Calculated properties

Formula, Space group, Case, Theory, Remark, Result
InAl₂GaAsBi₃, "Pm, no. 6", -, r2SCAN, -, mass per unit volume 6.278 g/cc; average nearest-neighbour interatomic distance 2.639 Å; lattice parameter along the a axis 7.704 Å; b lattice parameter 4.428 Å; unit-cell edge length c 7.729 Å; lattice parameter β (conventional cell) 109.4 °
Sc₃InO₆, "P-3m1, no. 164", -, PBEsol, -, bulk modulus B_0 170 GPa
Y₂Cl₂IBr₃, "P1, no. 1", -, PET-OMat-S+D3(BJ) (machine-learned potential), -, ΔE_f -2.25 eV/atom
RbScO₂, "I-42d, no. 122", at 3 gigapascals, HSE06, doubtful: it includes the strain energy of another functional's geometry, enthalpy relative to the P63/mmc phase 71.07 meV per atom
Cs2LiAlCl6, Fm-3m, -, HSE06, -, ΔE_f -1.90 eV/atom
eta-AuSn₄, "Ccce, no. 68", uniaxially strained by +1.6% along [001], AM05, -, DOS within ~0.2 eV of E_F 0.454 states/eV per atom
lithium orthoniobate, "I4/mmm, no. 139", at 4.5 gigapascals, GW (G0W0 from PBEsol), -, calculated direct band gap 2.850 eV
Zn₃Sc₂O₆, "R3m, no. 160", -, PBEsol, -, volume 12.0 Å³ per atom